DFT results

formula, symmetry, case, theory, V/N [Å³ per atom]
MoPt4W, No. 12, "biaxial ε_∥ = -0.8%, (100) plane", PET-MAD-S 1.6 (machine-learned potential), 15.0